Calculated properties

Within r2SCAN+rVV10, Ba2NF(0001) (R-3m)/CaMg2Bi2(0001) (P-3m1) is found to have a separation work of 0.904 J/m², a minimum atom–atom distance between film and substrate of 1.91 Å and an interface dipole barrier of -1.12 eV. indium monosulfide (100) (Pnnm)/tantalum(V) nitride (001) (Cmcm) was studied in r2SCAN+rVV10, where its separation work equals 0.404 J/m², its minimum atom–atom distance between film and substrate equals 2.61 Å and its interface dipole barrier equals 0.380 eV. Within r2SCAN+rVV10, platinum(111) (Fm-3m)/diyttrium carbide (0001) (R-3m) is found to have a separation work of 4.74 J/m², a minimum atom–atom distance between film and substrate of 2.75 Å and a work function of Pt minus that of Y2C of 1.89 eV. Gd2BiO2(001) (I4/mmm)/zinc selenide (110) (F-43m) was studied in r2SCAN+rVV10 (remark: this method failed a lab check: work of separation), where its separation work equals 1.67 J/m². P42/mnm CoGa3(001) on F-43m CdSe(100) was studied in r2SCAN+rVV10 (remark: this method failed a lab check: work of separation), where its separation work equals 1.85 J/m². Within r2SCAN+rVV10, KSnAs(10-10) (P63mc)/barium titanate (100) (P4mm) is found to have a separation work of 0.937 J/m², a minimum atom–atom distance between film and substrate of 2.17 Å and an interface dipole barrier of -1.08 eV. radium fluoride (111) (Fm-3m)/germanium(111) (Fd-3m) was studied in r2SCAN+rVV10, where its separation work equals 0.543 J/m², its minimum atom–atom distance between film and substrate equals 1.89 Å and its interface dipole barrier equals -1.42 eV. FeAl6(111) (Cmcm)/gold(111) (Fm-3m) was studied in r2SCAN+rVV10, where its separation work equals 2.62 J/m², its minimum atom–atom distance between film and substrate equals 2.45 Å and its work function of FeAl6 minus that of Au equals -0.880 eV. Im-3m W(110) on Imm2 SrSi6N8(100) was studied in r2SCAN+rVV10 (remark: this method failed a lab check: work of separation), where its separation work equals 3.16 J/m². Within r2SCAN+rVV10, P4/mmm TiAl(001) on Pm-3m VIr3(111), fit 4 is found to have a separation work of 5.82 J/m², a minimum atom–atom distance between film and substrate of 2.44 Å and a work function of TiAl minus that of VIr3 of -0.901 eV. SrP(10-10) (P-62m)/copper indium diselenide (110) (I-42d) was studied in r2SCAN+rVV10, where its separation work equals 1.31 J/m², its minimum atom–atom distance between film and substrate equals 2.27 Å and its interface dipole barrier equals -1.90 eV. arsenic telluride (001) (C2/m)/tin monosulfide (100) (Pnma) was studied in r2SCAN+rVV10, where its separation work equals 0.335 J/m², its minimum atom–atom distance between film and substrate equals 3.27 Å and its interface dipole barrier equals 0.231 eV.